{"formula": "anatase-structured TiO₂–GeO₂ ordered as a (001) superlattice", "case": "2:1 cation layers per repeat, no external stress", "xc": "r2SCAN+rVV10", "remark": "not checked against measurements", "energy relative to 0.667 anatase TiO2 + 0.333 rutile GeO2 [meV per formula unit]": 143.4}